Simulation summary

[DFT (r2SCAN)] cubic SiTi (Fm-3m), under biaxial strain of -1.5% in the (001) plane, other dimensions fixed: lowest optical phonon frequency at Γ (imaginary shown as negative) = 400.9 cm-1
[AM05] tetragonal CsPbBr2Cl (P4/mmm), under biaxial strain of +2% in the (110) plane, other dimensions fixed: lowest optical phonon frequency at Γ (imaginary shown as negative) = -34.45 cm-1
[GFN1-xTB (tight binding)] CuAu-I Ga0.5Al0.5As, +2% strain applied along the [001] axis: lowest optical phonon frequency at Γ (imaginary shown as negative) = 57.55 cm-1
[SevenNet-l3i5 (machine-learned potential)] tetragonal thorium technetium silicide ThTc2Si2 (I4/mmm), ε_biax = -0.8% in the (001) plane: lowest optical phonon frequency at Γ (imaginary shown as negative) = 57.92 cm-1